Calculated properties

With ωB97X-D3(BJ), we obtain for gaseous TiH(iPr)3⁺ (doublet, rearranged, cation of: hydridotriisopropyltitanium) a Hirshfeld partial charge on titanium of 0.38 e and an integrated spin density on the Ti atom (Hirshfeld partitioning) of 0.93.